Computed values

| Compound | Space group | System | Method | Remark | Result |
|---|---|---|---|---|---|
| copper scandium titanium oxide CuScTiO4 | C2/m, No. 12 | - | r²SCAN+U | - | density 3.78 g cm⁻³; decomposition energy ΔEd (compound minus competing phases) 43 meV/atom |
| LuScTi4Ni8Pd10(102) surface | P4/mmm, No. 123 | no spin | r2SCAN meta-GGA | - | surface energy γ 2.06 J m-2 |
| MgP2 | P41212 | - | DD-RSH-CAM | - | calculated electronic band gap 2.41 eV |
| Ba3Ho2O5Cl2 | I4/mmm, No. 139 | - | r2SCAN meta-GGA | - | E_f -3.36 eV atom⁻¹ |
| scandium hafnium nitride Sc6Hf8N15 | I4/m, No. 87 | (001) face, slab: large | r2SCAN meta-GGA | - | hydrogen adsorption energy calculated with the r²SCAN functional 0.12 eV |
| calcium silver tin oxide CaAg2SnO4 | C2/c, No. 15 | - | r²SCAN+rVV10 | - | density 6.09 g cm⁻³; decomposition energy ΔEd (compound minus competing phases) 20 meV/atom; E_coh 4.58 eV atom⁻¹ |
| Na2PdPtCuAg(010) surface | P2_1/m, No. 11 | - | RPBE | relaxed again to a volume 8% larger than its try's | H adsorption energy (RPBE) -0.44 eV; ΔE_ads(OH) at the RPBE level -0.05 eV; RPBE-calculated ΔE_ads(H) − ΔE_ads(OH) -0.39 eV |
| intermetallic MnCo2(105) surface | I4/mmm, No. 139 | - | r2SCAN meta-GGA | - | work function 4.23 eV |
| scandium zirconium carbide Sc2Zr2C3 | C2/m, No. 12 | - | r2SCAN meta-GGA | the magnetic order is undecided | maximum local moment m_max 0.03 Bohr magnetons; magnetization 0.04 T; absolute value of the spin polarization at EF 46 % |
| Hf3TaC3N | Pm-3m, No. 221 | - | r2SCAN meta-GGA | - | shear modulus 212 GPa; Young's modulus E 507 GPa |
| Y5Ru2Sb | I4/mcm | - | r2SCAN meta-GGA | - | net spin moment 0.00 μB/atom |
| β-TlB3O5 | - | - | G0W0@r²SCAN (with r²SCAN's spin-orbit coupling added) | - | calculated lowest direct G₀W₀ quasiparticle gap including SOC 6.75 eV; calculated offset of the smallest direct gap above the band gap in G0W0 with SOC 0.21 eV |
| (C3AsN3F8)3(C3AsN3IF7) | P1, No. 1 | (102) face | r²SCAN+rVV10 | - | surface energy γ 0.11 J m-2 |
| cobalt aluminum germanide Co3Al2Ge4 | P-3m1, No. 164 | - | r2SCAN meta-GGA | - | density 6.64 g cm⁻³; decomposition energy ΔEd (compound minus competing phases) 148 meV/atom; E_coh 4.21 eV atom⁻¹; density of states at the Fermi energy 0.49 per eV per atom |
| bismuth tin telluride Bi4SnTe7 | P-3m1, No. 164 | - | HSE06 hybrid DFT | - | calculated electronic band gap 0.67 eV |
| Ti16Ge5N12 | R3m, No. 160 | - | r2SCAN meta-GGA | - | E_f -1.55 eV atom⁻¹ |